First-principles data

With DFT-r2SCAN, we obtain for K2LiBS3 (space group C2) a mean Bader basin volume (K) of 22.7 Å³, a mean Bader basin volume (Li) of 3.5 Å³, a mean Bader basin volume (B) of 4.9 Å³ and a mean Bader basin volume (S) of 37.6 Å³.
With DFT-r2SCAN, we obtain for ordered Ti3Ga0.25Al0.75 (space group Pmmm) a mean Bader basin volume (Ti) of 14.4 Å³, a mean Bader basin volume (Ga) of 23.7 Å³ and a mean Bader basin volume (Al) of 23.2 Å³.
Calculations on Ba4P (space group Fdd2) with r2SCAN+rVV10 yield a mean Bader basin volume (Ba) of 55.6 Å³ and a mean Bader basin volume (P) of 46.0 Å³.
With r2SCAN+rVV10, we obtain for Sr2AuPaS5 (space group Cmc21) a mean Bader basin volume (Sr) of 18.9 Å³, a mean Bader basin volume (Au) of 23.2 Å³, a mean Bader basin volume (Pa) of 18.6 Å³ and a mean Bader basin volume (S) of 27.3 Å³.
Calculations on Zr3NiPtAuAl3 (space group P-6) with DFT-r2SCAN yield a mean Bader basin volume (Zr) of 14.2 Å³, a mean Bader basin volume (Ni) of 25.3 Å³, a mean Bader basin volume (Pt) of 29.9 Å³, a mean Bader basin volume (Au) of 29.4 Å³ and a mean Bader basin volume (Al) of 9.8 Å³.
With r2SCAN+rVV10, we obtain for BaAgTe2Se4 (space group I-42m) a mean Bader basin volume (Ag) of 21.4 Å³, a mean Bader basin volume (Ba) of 27.0 Å³, a mean Bader basin volume (Te) of 30.1 Å³ and a mean Bader basin volume (Se) of 29.4 Å³.
With DFT-r2SCAN, we obtain for Pd2Pt3 (space group I4/mmm) a mean Bader basin volume (Pd) of 13.9 Å³ and a mean Bader basin volume (Pt) of 16.0 Å³.
Calculations on C4H4O5N (space group P-1) with r2SCAN+rVV10 yield a mean Bader basin volume (C) of 6.0 Å³, a mean Bader basin volume (H) of 1.5 Å³, a mean Bader basin volume (O) of 16.6 Å³ and a mean Bader basin volume (N) of 14.0 Å³.